With rigid-ion Morse (force field), we obtain for ordered Ge0.75Si0.25O2 [Cmmm] ((001) in-plane biaxial strain of +3%) an elastic strain energy of 21.84 meV atom⁻¹ and a ⟨σ∥⟩ (tension positive) of 11.70 GPa.

With r²SCAN, we obtain for Pb2HfRuO6 [P4/mmm] (under 9 GPa pressure) a mean density of states in a window of roughly ±0.2 eV centred on EF of 0.204 states/eV per atom, a spin polarisation in the vicinity of the Fermi level of -89.96 % and a largest single-site spin moment (m_max) of 1.105 μB.

Calculations on Cu3CSe [Pmmm] (+1% uniaxial strain along [100]) with GGA-PBE yield a largest Cu–ligand distance in the first coordination shell of 2.002 angstrom and an average lateral strain of -0.266 %.

Calculations on Ca2MgF6 [P-3m1] with PET-MAD-S 1.6 (machine-learned potential) yield a K0 of 92 GPa.

With PET-MAD-S 1.6 (machine-learned potential), we obtain for Zn4SeTe3 [R3m] (+1.5% uniaxial strain along [0001], other dimensions held) an elastic strain energy of 1.725 meV atom⁻¹ and a uniaxial stress (tension positive) of 1.374 GPa.

With GGA-PBEsol, we obtain for MgCdZn2Se4 [Amm2] a theoretical VBM–CBM gap of 1.19 eV.

With EAM (force field), we obtain for TaW4 [C2/m] ((001) in-plane biaxial strain of -2.4%) an elastic strain energy of 30.66 meV atom⁻¹ and a ⟨σ∥⟩ (tension positive) of -12.85 GPa.

Calculations on Rb2PtCl4 [P4/mmm] with revPBE yield a cell volume per atom of 37.4 Å³ per atom.

Calculations on HgSnSeTe [Ima2] with r²SCAN yield a cell volume per atom of 29.8 Å³ per atom.

Calculations on HfWTa2Si4 [Pm] with LAK (remark: doubtful: it includes the strain energy of another functional's geometry) yield an enthalpy of formation of -0.33 eV per atom.

With GGA-PBE, we obtain for a 2D sheet of germanium(II) selenide (biaxial in-plane strain ε = +0.75%) a VBM depth below vacuum of 4.62 eV.

Calculations on orthorhombic zinc silicon nitride [Pna21] (uniaxially strained by -1.5% along [010]) with GGA-PBE yield an elastic strain energy of 2.171 meV atom⁻¹ and a uniaxial stress (tension positive) of -4.312 GPa.

Calculations on TiSiC2 [R3m] with PET-OMAD-S (machine-learned potential) yield a VRH shear modulus G of 69.54 GPa, a Hill Young's modulus EH of 184.8 GPa, an elastic stiffness c11 of 318.8 GPa, an elastic stiffness c12 of 104.5 GPa, an elastic stiffness c13 of 106.0 GPa and an elastic stiffness c33 of 346.6 GPa.

With MS2, we obtain for antifluorite Mg2Ge [Fm-3m] a cell volume per atom of 21.6 Å³ per atom.

With GGA-PBE, we obtain for Cr2Ni3B6 [Amm2] a largest single-site spin moment (m_max) of 0.000 μB.

With MACE-MPA-0 (machine-learned potential), we obtain for TaP4 [P4/mmm] an enthalpy of formation of -0.29 eV per atom.

With LDA, we obtain for Hf2ZrGeO8 [Cm] (on the lattice of Hf2TiGeO8) a theoretical VBM–CBM gap of 3.89 eV.

With r²SCAN, we obtain for LiHgC12 [P6/mmm] a cell volume per atom of 12.0 Å³ per atom.

Calculations on Ga6PAs4Sb [R3] with HSE yield a theoretical VBM–CBM gap of 0.98 eV.

With RPBE, we obtain for Li3LaBi2 [P-3m1] ((0001) in-plane biaxial strain of +2%) a lowest zone-centre optic mode frequency (negative when imaginary) of 56.56 1/cm.

Calculations on ordered Ga0.75Al0.25N [Pm] (Pm ordered phase, 33% dissimilar pairs) with r²SCAN (remark: doubtful: it includes the strain energy of another functional's geometry) yield an enthalpy of formation of -0.85 eV per atom.

With GGA-PBEsol, we obtain for In2GaAlSbAs3 [Cm] (uniaxially strained by -3% along [100]) an elastic strain energy of 7.360 meV atom⁻¹ and a uniaxial stress (tension positive) of -2.743 GPa.

Calculations on TiTaW2Mo4 [P4/mmm] with GGA-PBEsol yield a lattice parameter a of 4.456 angstrom, a lattice constant c of 6.291 angstrom, a ρ of 13.03 g/cc, a mean nearest-neighbour distance of 2.724 angstrom, a minimum first-shell coordination distance d_min of Mo of 2.721 angstrom and a largest Mo–ligand distance in the first coordination shell of 2.733 angstrom.

Calculations on LaHf3Bi5 [P-62m] with GGA-PBE yield a cell volume per atom of 40.8 Å³ per atom.

Calculations on Pb2SSe [Fd-3m] with LDA yield a conduction-band effective mass of 0.13 m_0.

Calculations on YLuGa2O6 [I-42m] (under 10 GPa pressure) with HSE06@PBE yield a theoretical minimum direct band gap of 5.584 eV.

With Tersoff (force field), we obtain for germanium-IV ((110) in-plane biaxial strain of +3%) an elastic strain energy of 15.01 meV atom⁻¹ and a ⟨σ∥⟩ (tension positive) of 3.722 GPa.

With GGA-PBEsol, we obtain for Pd2Ga [P-62m] a ρ of 10.90 g/cc, a mean nearest-neighbour distance of 2.579 angstrom, a lattice parameter a of 7.160 angstrom, a lattice constant c of 2.910 angstrom and a d_avg (Pd site to first-shell neighbours) of 2.769 angstrom.

With rVV10, we obtain for GeZnO2 [P4mm] a cell volume per atom of 15.2 Å³ per atom.

Calculations on MgTa2O6 [P42/mnm] (+3.6% uniaxial strain along [001], other dimensions held) with GGA-PBEsol (remark: doubtful: the k-points may have missed a band edge, or a crossing of bands) yield a conduction-band effective mass of 1.25 m_0.

With GFN1-xTB (tight binding), we obtain for zinc-blende aluminium arsenide ((001) in-plane biaxial strain of -3%) an elastic strain energy of 10.40 meV atom⁻¹ and a ⟨σ∥⟩ (tension positive) of -2.702 GPa.

With GGA-PBEsol, we obtain for LaPd2Ga3 [P6/mmm] (+2.4% biaxial strain in the (10-10) plane, other dimensions held) a theoretical VBM–CBM gap of 0.00 eV.